4H-CSi, complex formed by a vanadium dopant on a silicon site and a magnesium dopant on a silicon site, 4H polytype, charge -2, spin 1/2, on the quasi-cubic site of Si and the quasi-cubic site of Si, about C1 symmetry, nucleus: Si with 4 C at 1.81 to 1.91 Å, 3.1 Å from the atom with the most spin; HSE06 (remark: the isotropic part lacks core polarization); principal ²⁹Si hyperfine value (smallest in size): -22.4 MHz; principal ²⁹Si hyperfine value (middle in size): -22.9 MHz; principal ²⁹Si hyperfine value (largest in size): -26.6 MHz